Calculated properties

When rhombohedral Ba3Si2GeO9 (R-3m) is calculated with DFT-PBEsol, the mh* (harmonic average over directions) is 1.580 m_e, the Voigt–Reuss–Hill shear modulus is 86.04 GPa, the E_Hill is 213.8 GPa, the elastic stiffness c11 is 260.7 GPa, the elastic stiffness c12 is 90.01 GPa and the elastic stiffness c13 is 43.65 GPa.
When vanadium replacing iron in rhombohedral LiLa2FeO6 (R-3) (on 1 of 4 sublattice sites) is calculated with r2SCAN+rVV10 (remark: not the ground state), the substitution energy is -4.12 eV.
When monoclinic Ge11C (100) (C2) (t_film = 8.1 Å) is calculated with DFT-HSE06 (remark: doubtful), the vacuum work function is 4.52 eV.
We ran r2SCAN+SOC on tetragonal CaTi2Ir3 (110) (P4/mmm) (t_film = 8.6 Å) and found that its average DOS within approximately ±0.2 eV of the Fermi level is 0.775 states/eV per atom.
When orthorhombic Zn2Cd2STe3 (Cmm2) is calculated with DFT-HSE06, the theoretical Eg is 1.53 eV.
When gallium replacing cobalt (Ga_Co) in rhombohedral Co2CuAl2 (R-3m) (on 1 of 14 sublattice sites) is calculated with SOGGA, the average DOS within approximately ±0.4 eV of the Fermi level is 0.960 states/eV per atom, the DOS spin polarization near EF is -46.02 % and the largest single-site spin moment (m_max) is 1.217 Bohr magnetons.
When orthorhombic AuSn (100) (Pnma) (t_film = 8.7 Å) is calculated with DFT-HSE06, the vacuum work function is 4.38 eV.
When the (110) surface of Ti5Rh4Pt (P4/mmm) (8.2 Å film) is calculated with DFT-HSE06, the vacuum work function is 4.33 eV.